DFT results

We ran r2SCAN meta-GGA on an O atom (bonded to 4 In at 2.09 to 2.36 Å) in In2O3 (amorphous) (pristine, quenched model 1) (remark: such values missed their lab check; a learned potential made the glass) and found that its quadrupole coupling C_Q of ¹⁷O is -2.06 MHz and its field-gradient asymmetry η is 0.75. We ran LAK on r²SCAN geometries on an O atom (bonded to 2 In and 2 Zn at 1.95 to 2.32 Å) in amorphous mixed oxide of indium, gallium and zinc in the atomic proportions 4:2:3 (pristine, quenched model 5) (remark: such values missed their lab check; a learned potential made the glass) and found that its quadrupole coupling C_Q of ¹⁷O is 1.69 MHz. We ran LAK on r²SCAN geometries on an O atom (bonded to 1 In and 2 Ga at 1.86 to 2.20 Å) in a-InGaZnO4 model prepared by cooling at 3 K/ps (pristine, quenched model 7) (remark: such values missed their lab check; a learned potential made the glass) and found that its quadrupole coupling C_Q of ¹⁷O is 5.42 MHz. When an O atom (bonded to 1 In, 1 Ga and 1 Zn; 3.81 Å from the defect) at an O vacancy holding one H (charge +1; as H on metal; the missing O was bonded to 1 In and 2 Ga; nearest metals Ga at 1.8 Å, In at 1.9 Å, Ga at 2.2 Å, Ga at 3.6 Å and Ga at 3.7 Å) in amorphous mixed oxide of indium, gallium and zinc in the atomic proportions 1:2:1 is calculated with r2SCAN meta-GGA (remark: such values missed their lab check; a learned potential made the glass; includes a lasting rearrangement of the glass), the quadrupole coupling C_Q of ¹⁷O is 5.62 MHz and the field-gradient asymmetry η is 0.24. We ran HSE06 on r²SCAN geometries on an O atom (bonded to 1 Ga and 2 Zn; to 1 In, 1 Ga and 2 Zn without the defect; 1.77 Å from the defect) at interstitial H (charge +1; as a hydroxyl; nearest metals Zn at 2.3 Å, Zn at 2.3 Å, In at 2.6 Å, Ga at 2.8 Å and In at 3.0 Å) in amorphous mixed oxide of indium, gallium and zinc in the atomic proportions 2:1:1 (remark: such values missed their lab check; a learned potential made the glass) and found that its quadrupole coupling C_Q of ¹⁷O is 4.27 MHz. We ran r2SCAN meta-GGA on an O atom (of a hydroxyl; neighbours Zn at 2.02 Å (which has 4 O), Ga at 2.14 Å (6 O), In at 2.28 Å (5 O); H at 0.972 Å; 0.97 Å from the defect) at interstitial H (charge +1; as a hydroxyl; nearest metals Zn at 2.4 Å, Zn at 2.5 Å, Ga at 2.6 Å, Zn at 2.7 Å and In at 2.7 Å) in amorphous In-Ga-Zn oxide (In:Ga:Zn = 1:3:2) (remark: such values missed their lab check; a learned potential made the glass) and found that its quadrupole coupling C_Q of ¹⁷O is -6.29 MHz and its field-gradient asymmetry η is 0.42. We ran HSE06 on r²SCAN geometries on an O atom (bonded to 3 In and 1 Ga at 1.87 to 2.30 Å) in amorphous InGaO_x (In/Ga = 3/1) (pristine, quenched model 3) (remark: such values missed their lab check; a learned potential made the glass) and found that its quadrupole coupling C_Q of ¹⁷O is -2.53 MHz. When an O atom (bonded to 1 In and 2 Zn; to 1 In and 3 Zn without the defect; 3.13 Å from the defect) at interstitial H (charge -1; as H on metal; nearest metals Zn at 1.7 Å, In at 2.0 Å, In at 3.0 Å, Zn at 3.1 Å and In at 3.5 Å) in amorphous mixed oxide of indium, gallium and zinc in the atomic proportions 5:1:3 is calculated with r2SCAN meta-GGA (remark: such values missed their lab check; a learned potential made the glass; usually not the lowest form at this charge), the quadrupole coupling C_Q of ¹⁷O is 2.77 MHz and the field-gradient asymmetry η is 0.50. We ran LAK on r²SCAN geometries on an O atom (bonded to 1 In and 3 Zn; 2.44 Å from the defect) at interstitial H (charge -1; as H on metal; nearest metals Zn at 1.7 Å, In at 1.8 Å, Zn at 2.7 Å, Zn at 2.8 Å and Zn at 2.8 Å) in amorphous InZnO_x (In/Zn = 1/1) (remark: such values missed their lab check; a learned potential made the glass; usually not the lowest form at this charge) and found that its quadrupole coupling C_Q of ¹⁷O is -3.06 MHz. We ran r2SCAN meta-GGA on an O atom (neighbours Zn at 1.99 Å (which has 4 O), Zn at 2.00 Å (4 O), Zn at 2.02 Å (3 O), Zn at 2.03 Å (3 O); 1.81 Å from the defect) at an O vacancy holding two H (charge 0; as two H on metals; the missing O was bonded to 4 Zn; nearest metals Zn at 1.9 Å, Zn at 2.0 Å, Zn at 2.1 Å, Zn at 2.1 Å and Zn at 3.7 Å) in amorphous mixed oxide of indium, gallium and zinc in the atomic proportions 1:1:4 (remark: such values missed their lab check; a learned potential made the glass; includes a lasting rearrangement of the glass) and found that its quadrupole coupling C_Q of ¹⁷O is -2.32 MHz and its field-gradient asymmetry η is 0.08. When an O atom (bonded to 4 Zn at 1.97 to 2.03 Å) in amorphous GaZnO_x (Ga/Zn = 1/5) (pristine, quenched model 1) is calculated with LAK on r²SCAN geometries (remark: such values missed their lab check; a learned potential made the glass), the quadrupole coupling C_Q of ¹⁷O is 3.60 MHz. We ran LAK on r²SCAN geometries on an O atom (bonded to 1 In and 2 Ga; 2.55 Å from the defect) at an O vacancy holding one H (charge -1; as H on metal; the missing O was bonded to 3 Ga; nearest metals Ga at 1.8 Å, Ga at 2.2 Å, Ga at 2.4 Å, Ga at 2.8 Å and Zn at 3.2 Å) in amorphous mixed oxide of indium, gallium and zinc in the atomic proportions 1:4:1 (remark: such values missed their lab check; a learned potential made the glass; it may ionize in a larger cell; metals trap two of the electrons, and in HSE06 such forms are almost never as stable as charge +1) and found that its quadrupole coupling C_Q of ¹⁷O is 6.13 MHz. When an O atom (bonded to 4 Zn; 3.32 Å from the defect) at an O vacancy (charge 0; the missing O was bonded to 1 Ga and 3 Zn; nearest metals Ga at 1.4 Å, Zn at 1.7 Å, Zn at 2.0 Å, Zn at 2.2 Å and In at 2.9 Å) in amorphous mixed oxide of indium, gallium and zinc in the atomic proportions 1:1:2 is calculated with r2SCAN meta-GGA (remark: such values missed their lab check; a learned potential made the glass), the quadrupole coupling C_Q of ¹⁷O is -2.03 MHz and the field-gradient asymmetry η is 0.73. When an O atom (bonded to 4 In; 2.73 Å from the defect) at an O vacancy holding two H (charge +2; as one H on metal and a hydroxyl; the missing O was bonded to 1 In and 2 Zn; nearest metals Zn at 1.9 Å, In at 2.2 Å, Zn at 2.4 Å, In at 3.1 Å and Zn at 3.6 Å) in amorphous mixed oxide of indium, gallium and zinc in the atomic proportions 2:1:3 is calculated with HSE06 on r²SCAN geometries (remark: such values missed their lab check; a learned potential made the glass), the quadrupole coupling C_Q of ¹⁷O is -2.68 MHz. We ran r2SCAN meta-GGA on an O atom (bonded to 1 In, 1 Ga and 2 Zn; 3.51 Å from the defect) at interstitial H (charge -1; as H on metal; nearest metals Ga at 1.6 Å, Ga at 2.4 Å, Zn at 2.5 Å, Zn at 3.0 Å and In at 3.5 Å) in amorphous mixed oxide of indium, gallium and zinc in the atomic proportions 2:2:1 (remark: such values missed their lab check; a learned potential made the glass; usually not the lowest form at this charge; includes a lasting rearrangement of the glass) and found that its quadrupole coupling C_Q of ¹⁷O is 2.24 MHz and its field-gradient asymmetry η is 0.17. When an O atom (bonded to 1 In, 1 Ga and 2 Zn; 2.76 Å from the defect) at an O vacancy holding one H (charge +1; as H on metal; the missing O was bonded to 2 In and 2 Zn; nearest metals Zn at 1.8 Å, In at 2.1 Å, In at 2.5 Å, Zn at 2.6 Å and In at 3.1 Å) in amorphous mixed oxide of indium, gallium and zinc in the atomic proportions 3:1:2 is calculated with LAK on r²SCAN geometries (remark: such values missed their lab check; a learned potential made the glass), the quadrupole coupling C_Q of ¹⁷O is -2.65 MHz.